First-principles data

Ge3N4(10-10) on a NaCl(100) substrate / r²SCAN+rVV10 / work of separation W_sep 0.807 J/m² / shortest interatomic distance across the interface 2.20 angstrom / interface dipole 0.642 eV
Ga0.125Al0.875P–Al0.6875Ga0.3125As0.25P0.75 heterointerface, (001) orientation, at the in-plane lattice constant of AlP / HSE06 + spin-orbit coupling / CBO (Al0.6875Ga0.3125As0.25P0.75 relative to Ga0.125Al0.875P) 0.129 eV / VBO (Ga0.125Al0.875P relative to Al0.6875Ga0.3125As0.25P0.75) -0.341 eV / theoretical E_g(Ga0.125Al0.875P) 2.24 eV / theoretical E_g(Al0.6875Ga0.3125As0.25P0.75) 2.03 eV
IrO2(110) on a TiC(100) substrate / r²SCAN+rVV10 / work of separation W_sep 2.61 J/m² / shortest interatomic distance across the interface 1.43 angstrom / CPD 1.41 eV
cubic C(111) covered by hexagonal La(0001) / r²SCAN+rVV10 with HSE06 band edges (remark: this method failed a lab check: a barrier's change between two metals on one substrate) / E_c − E_F at the interface 4.07 eV / E_F − E_v at the interface 1.23 eV
ZnP2(001)/MgS(100) interface / r²SCAN+rVV10 with HSE06 band edges / VBO (ZnP2 relative to MgS) 0.986 eV / CBO (ZnP2 relative to MgS) -0.723 eV
tetragonal Rh5Ir3 (P4/mmm) / r2SCAN meta-GGA / net magnetization 0.00 μB/atom
Sn(101) on an In(101) substrate / r²SCAN+rVV10 / work of separation W_sep 1.06 J/m² / shortest interatomic distance across the interface 2.94 angstrom / CPD 0.432 eV
ML PdSe2 supported on Ti3C2Cl2 / r²SCAN+rVV10 with HSE06 band edges (remark: this method failed a lab check: a barrier's change between two contacts, against spectra) / E_c − E_F at the interface 0.909 eV / E_F − E_v at the interface 1.34 eV
BiInO3(010)/MgB7(010) interface / r²SCAN+rVV10 with HSE06 band edges / VBO (BiInO3 relative to MgB7) -2.31 eV / CBO (BiInO3 relative to MgB7) -0.623 eV
Ga0.25In0.75As–GaSb heterointerface, (001) orientation, at the in-plane lattice constant of InAs0.875P0.125 / HSE06 + spin-orbit coupling / CBO (GaSb relative to Ga0.25In0.75As) 0.910 eV / VBO (Ga0.25In0.75As relative to GaSb) -0.572 eV / theoretical E_g(Ga0.25In0.75As) 0.288 eV / theoretical E_g(GaSb) 0.627 eV
SrMg2Sb2(0001) on a BaZrO3(110) substrate / r²SCAN+rVV10 / work of separation W_sep 1.02 J/m² / shortest interatomic distance across the interface 1.93 angstrom / interface dipole 0.836 eV
Ba2NF(10-14) on a WSe2(0001) substrate / r²SCAN+rVV10 / work of separation W_sep 0.547 J/m² / shortest interatomic distance across the interface 3.38 angstrom / interface dipole -1.75 eV